Calculated properties

crystal, system, functional, remark, result
amorphous In-Ga-Zn oxide (In:Ga:Zn = 1:3:6), "Zn atom (bonded to 4 O; 3.72 Å from the defect) at interstitial H (charge -1; as a hydroxyl; nearest metals Zn at 2.3 Å, Zn at 2.5 Å, Ga at 2.6 Å, Ga at 2.6 Å and Zn at 2.7 Å)", DFT (r2SCAN), "such values missed their lab check; a learned potential made the glass; it may ionize in a larger cell; metals trap two of the electrons, and in HSE06 such forms are almost never as stable as charge +1", quadrupole coupling C_Q of ⁶⁷Zn 18.2 MHz; field-gradient asymmetry η 0.62
"amorphous mixed oxide of indium, gallium and zinc in the atomic proportions 10:1:1", "Zn atom (bonded to 4 O; 3.67 Å from the defect) at an O vacancy holding one H (charge +1; as H on metal; the missing O was bonded to 2 In and 1 Ga; nearest metals Ga at 2.0 Å, In at 2.3 Å, In at 2.7 Å, Zn at 3.7 Å and Ga at 3.8 Å)", DFT (r2SCAN), such values missed their lab check; a learned potential made the glass, quadrupole coupling C_Q of ⁶⁷Zn -25.4 MHz; field-gradient asymmetry η 0.55
amorphous gallium zinc oxide with an atomic Ga:Zn ratio of 1:1, "Zn atom (bonded to 4 O at 1.88 to 2.10 Å), defect-free, melt-quenched sample 8", r2SCAN with semicore states, such values missed their lab check; a learned potential made the glass, quadrupole coupling C_Q of ⁶⁷Zn -29.2 MHz
"amorphous mixed oxide of indium, gallium and zinc in the atomic proportions 2:1:3", "Zn atom (bonded to 4 O; 3.74 Å from the defect) at interstitial H (charge +1; as a hydroxyl; nearest metals Zn at 2.4 Å, Zn at 2.5 Å, Zn at 2.6 Å, Ga at 2.9 Å and Zn at 3.2 Å)", DFT (r2SCAN), such values missed their lab check; a learned potential made the glass; includes a lasting rearrangement of the glass, quadrupole coupling C_Q of ⁶⁷Zn -22.6 MHz; field-gradient asymmetry η 0.37